{"compound": "alpha-cristobalite SiO2 (101) surface carrying 4.9 × 10¹⁴ single silanols/cm²", "system": "band of the antisymmetric C-H stretch of CH2 bonded to two C (2 modes per cell) at the reacting site after the step O-H* + SiMe3(NC4H8) → O-SiMe2(NC4H8)* + CH4, 1.6 nm² cell", "method": "r2SCAN+rVV10", "remark": "such values missed their lab check in r2SCAN+rVV10; the product may have lower forms", "harmonic wavenumber (intensity-weighted mean) [cm-1]": 3107, "anharmonic wavenumber (Morse estimate) [cm-1]": 2976, "harmonic wavenumber with D in place of H [cm-1]": 2301}
{"compound": "otherwise H-covered Si(110)", "system": "band of the bend of SiH bonded to three Si (4 modes per cell) at the reacting site after the step Br* + H* → HBr(g) (at two bonded surface atoms (Ge-Br and Ge-H)), 1.3 nm² cell", "method": "r2SCAN+rVV10", "remark": "the product may have lower forms", "harmonic wavenumber (intensity-weighted mean) [cm-1]": 626, "harmonic wavenumber with D in place of H [cm-1]": 468}
{"compound": "wurtzite GaN", "system": "B–P defect pair (B_Ga–P_N), charge 0, Cs symmetry, local vibrational mode: the highest of 7", "method": "PBEsol at r2SCAN's lattice", "harmonic wavenumber [cm-1]": 826}